Calculations on CsAuPo (Pmma) with r2SCAN+rVV10 yield an electron effective mass of 0.38 m_e.
Calculations on La₂GaP (Cmcm, orthorhombic) with r2SCAN+rVV10 yield a plasma frequency of 2.25 eV, a rms Fermi velocity of 3.20 ×10⁵ m/s, a resistivity times mean free path of 33.2 ×10⁻¹⁶ Ω m², a lowest plasma frequency of 0.61 eV, a highest plasma frequency of 2.86 eV and a resistivity times mean free path along best axis of 22.2 ×10⁻¹⁶ Ω m².
Calculations on KSrMnO₄ (P2₁2₁2₁, orthorhombic) with r2SCAN+U yield an electron mass (along a) of 1.8 m_e, an electron mass (along c) of 7.4 m_e and an electron mass (along b) of 15 m_e.
With r2SCAN meta-GGA, we obtain for Ti₅FeSn₃ (Pbcm, orthorhombic) a states at the Fermi level of 0.64 per eV per atom.
With r2SCAN+rVV10, we obtain for Tl₂SmErS₄ (P2/m, monoclinic) an electron mass (at 7° from [101]) of 0.72 m_e, an electron mass (at 14° from [10−1]) of 1.1 m_e and an electron mass (along b) of 1.3 m_e.
With r2SCAN meta-GGA, we obtain for Sr₂LaIrO₆ (C2/m, monoclinic) a mean Bader charge (Sr) of 1.62 e, a mean Bader charge (La) of 2.07 e, a mean Bader charge (Ir) of 2.07 e and a mean Bader charge (O) of -1.23 e.
Calculations on Sr₃Au₄Si₄ (Immm, orthorhombic) with r2SCAN meta-GGA yield a colour CIELAB (L*) of 78, a colour CIELAB (a*) of -6, a colour CIELAB (b*) of 12 and a colour CIELAB (C*) of 14.
With r2SCAN+rVV10, we obtain for Pd₃Te₄ (R3̄m, rhombohedral) a mean Bader charge (Pd) of -0.17 e and a mean Bader charge (Te) of 0.13 e.
With r2SCAN + SOC, we obtain for Ca₂AlVO₆ (C2/m, monoclinic) a valence spin splitting of 0.00 meV, a valence spin splitting coefficient α of 0.00 eV Å, a conduction spin splitting of 0.00 meV and a conduction spin splitting coefficient α of 0.00 eV Å.
With r2SCAN meta-GGA, we obtain for Ti₈NiPd₃ (P4/mmm, tetragonal) a nearest neighbours (Ti–Ni) of 2.62 Å and a nearest neighbours (Ti–Pd) of 2.73 Å.
With r2SCAN meta-GGA, we obtain for Ca₂MnPt₄Ga₃ (P4̄m2, tetragonal) a resistivity times mean free path along worst axis of 35.7 ×10⁻¹⁶ Ω m².
Calculations on Mn4RhPd3 (Pmmm) with r2SCAN meta-GGA yield a plasma frequency of 3.32 eV, a rms Fermi velocity of 4.02 ×10⁵ m/s, a resistivity times mean free path of 19.7 ×10⁻¹⁶ Ω m², a lowest plasma frequency of 2.89 eV, a highest plasma frequency of 3.86 eV and a resistivity times mean free path along best axis of 14.5 ×10⁻¹⁶ Ω m².
Calculations on KVOCl₄ (C2, monoclinic) with HSE06 hybrid DFT yield a computed least direct gap of 2.56 eV and a computed band gap with spin-orbit coupling of 2.55 eV.
Calculations on C₇H₆O₂ (P2₁/c, monoclinic) with HSE06 hybrid DFT yield a computed band gap of 3.89 eV.
Calculations on TiRuPt (Cm, monoclinic) with r2SCAN meta-GGA yield a resistivity times mean free path along worst axis of 22.3 ×10⁻¹⁶ Ω m².
With HSE06 hybrid DFT, we obtain for Ba₂AgSb₂ (C2/m, monoclinic) a computed least direct gap of 0.30 eV, a computed band gap with spin-orbit coupling of 0.23 eV and a computed least direct gap with spin-orbit coupling of 0.29 eV.